Simulation summary

Q: What does HSE06 give for Au substituting for Pd (4-fold site) in Pd2Si (P31m) (1 in 18)?
A: The density of states within about 0.4 eV of the Fermi level is 0.138 states/eV per atom.

Q: What does vdW-DF2 give for Au at the Nb position (AuNb) in WC-type NbN (P-6m2) (1/27 substitution) (remark: doubtful: the average over energy may be far from the value at the Fermi level itself, and can even change the other way)?
A: The density of states within about 0.4 eV of the Fermi level is 0.147 states/eV per atom.

Task: estimate the optPBE-vdW result for Ta substituting for Ti in Hf4TiC5 (I4/m) (1 in 4).
Answer: density of states within about 0.4 eV of the Fermi level 0.148 states/eV per atom

Task: estimate the r2SCAN+rVV10 result for Ni at the Sn position (NiSn) in SnIr (P-3m1) (1/18 substitution).
Answer: density of states within about 0.4 eV of the Fermi level 0.493 states/eV per atom

Q: What does r²SCAN give for Bi at the Se position (BiSe) in Zr3Se2Te4 (P-3m1) (1/8 substitution)?
A: The density of states within about 0.4 eV of the Fermi level is 0.263 states/eV per atom.

Task: estimate the GGA-PBEsol result for Co6Ta2B (Fm-3m).
Answer: density of states within about 0.4 eV of the Fermi level 0.581 states/eV per atom, spin polarisation near the Fermi level -13.56 % and largest spin moment on one atom 0.156 μB

Task: estimate the HSE06 result for Au at the Pd position (AuPd) (next to 5 Al and 7 Pd) in Al3Pd5 (Pbam) (1/20 substitution).
Answer: density of states within about 0.4 eV of the Fermi level 0.282 states/eV per atom

Task: estimate the vdW-DF-C09 result for VZrHfS6 (R3).
Answer: density of states within about 0.4 eV of the Fermi level 0.432 states/eV per atom, spin polarisation near the Fermi level 82.46 % and largest spin moment on one atom 1.020 μB

Task: estimate the HSE06 result for LaMn4Al8 (C2/m) (remark: not the ground state).
Answer: density of states within about 0.4 eV of the Fermi level 0.339 states/eV per atom, spin polarisation near the Fermi level -35.14 % and largest spin moment on one atom 3.936 μB

Task: estimate the BEEF-vdW result for TiNb4TaC3 (Cm).
Answer: density of states within about 0.4 eV of the Fermi level 0.449 states/eV per atom

Task: estimate the LDA result for Sc4Sb3Se (Pmm2).
Answer: density of states within about 0.4 eV of the Fermi level 0.409 states/eV per atom

Q: What does GGA-PBEsol give for neutral antisite Pd on the Zr sublattice (PdZr) in Pd6ZrLa (P4/mmm) (periodic cell with 32 atoms)?
A: The density of states within about 0.4 eV of the Fermi level is 0.507 states/eV per atom.

Task: estimate the AM05 result for Ni7Pt3Fe4 (P4/mmm).
Answer: density of states within about 0.4 eV of the Fermi level 1.150 states/eV per atom, spin polarisation near the Fermi level -42.24 % and largest spin moment on one atom 2.662 μB

Q: What does HSE06 give for a neutral N vacancy (site 2 of 3) in Hf2Zr3C2N3 (Cm) (30-atom cell)?
A: The density of states within about 0.4 eV of the Fermi level is 0.223 states/eV per atom.

Task: estimate the r2SCAN+SOC result for Bi2Pt3Se2 (I213).
Answer: density of states within about 0.4 eV of the Fermi level 0.290 states/eV per atom

Task: estimate the HSE06 result for Pd substituting for Pt (4-fold site) in Ca2TiPt3Si4 (C222) (1 in 9).
Answer: density of states within about 0.4 eV of the Fermi level 0.370 states/eV per atom